* Ti2PtSe6 (space group C2/m), at 3 GPa: vdW-DF-C09 mean atomic volume 20.6 Å³/atom
* InGa6P4As3 (space group R3m): optB86b-vdW (remark: doubtful: it includes the strain energy of another functional's geometry) ΔEf -0.32 eV atom⁻¹
* Ca2 N4 Sr1 Te1 (space group Pmn2₁): hybrid DFT (HSE06) calculated band gap 2.96 eV
* Sr2AsCl (space group R-3m): SevenNet-l3i5 (machine-learned potential) (remark: without LO-TO splitting) highest-frequency Γ mode without LO–TO splitting 160 cm^-1
* La-Cu-Zn compound La₃Cu₂Zn₄ (space group C2/m), +2.4% shear deformation between [100] and [010]: hybrid DFT (HSE06) near-Fermi-level density of states (DOS, window half-width ≈ 0.2 eV) 0.669 states/eV per atom, energy difference ΔE with respect to the unstrained lattice 0.662 meV per atom, shear stress 0.426 GPa
* Zn₃InGaSe₆ (zinc indium gallium selenide) (space group R3): SevenNet-0 (machine-learned potential) bulk elastic modulus 35 GPa
* O3 Si1 Zn1 (space group Ibam), uniaxial [001] strain of -1%: AM05 orientationally averaged electronic relative permittivity εr,∞ 2.650, static refractive index n(0) averaged over directions 1.628 [lab value: unstrained O3 Si1 Zn1 (amorphous): refractive index = 1.65 (at 589 nm)]
* Fe-Co-Ni compound Fe₄CoNi₂ (space group Fmm2), biaxially strained by +3% in the (001) plane, cell otherwise fixed: DFT-PBEsol mean nearest-neighbour (NN) spacing 2.430 angstrom, shortest Co nearest-neighbour distance 2.441 angstrom, longest Co–neighbour distance in the first coordination sphere 2.492 angstrom